Calculated properties

[G0W0 from r²SCAN] Pb4(BO3)2(SO4) (P2_1/c, no. 14), on the r2SCAN structure: calculated energy gap = 5.0 eV; vs measured: band gap 4.03 eV (monoclinic)
[PBE+D3] KCN (potassium cyanide) (Pmmn, no. 59) (remark: in the model cell's axes, which needn't be the real crystal's): elastic constant C11 = 27.6 GPa, elastic constant C12 = 3.4 GPa, elastic constant C13 = 20.3 GPa, elastic constant C33 = 41.1 GPa, elastic constant C44 = 2.2 GPa, elastic constant C66 = 4.0 GPa